Calculated properties

* an O vacancy near the interface of amorphous HfO2 on amorphous InGaZn4O7, 2.0 Å into the amorphous InGaZn4O7 from interface 2, at a site bonded to 1 Ga + 1 In + 2 Zn: HISS (remark: one site in one model; a metastable level in HSE06; the glass itself may hold the carrier; includes a wider rearrangement of the stack; not converged with the cell's size; the same calculation in HSE06 missed its lab check) transition level above valence band of amorphous InGaZn4O7 (+1/0) 2.44 eV
* In on Al's site near the interface of amorphous Al2O3 on amorphous InGaZn4O7, 0.9 Å into the amorphous Al2O3 from interface 1, at a site bonded to 4 O: HISS (remark: one site in one model; the glass itself may hold the carrier; not converged with the cell's size; the same calculation in HSE06 missed its lab check) transition level above valence band of amorphous InGaZn4O7 (+1/0) 0.94 eV